DFT results

Calculations on Sc-doped polar orthorhombic Hf0.5Zr0.5O2 (Pca2₁) with Sc on 12.5% of cation sites and charge-compensating vacancies on 3.12% of O sites (biaxially strained (0%) (001) film, single Hf14Zr14Sc4O62 SQS, coherent polarization reversal, O-crossing path through Pbcm (cation planes traversed)) with LDA (remark: not checked against measurements) yield a ΔEsw (switching barrier) of 186.0 meV per formula unit, an energy of the polarization-reversed state with respect to the starting state, for a fixed dopant arrangement of 16.9 meV per formula unit and a Ps along c (ΔP/2) of 75.9 μC cm⁻². Calculations on N-doped Pca2₁ Hf0.5Zr0.5O2 with N substituting on 3.12% of the anion sublattice and compensating O vacancies on 1.56% of O sites (film orientation (111), 0% biaxial strain, single quasi-random Hf16Zr16O61N2 supercell, lowest unconstrained path located for switching 32 formula units) with LDA (remark: not checked against measurements) yield a ΔEsw (switching barrier) of 39.4 meV per formula unit.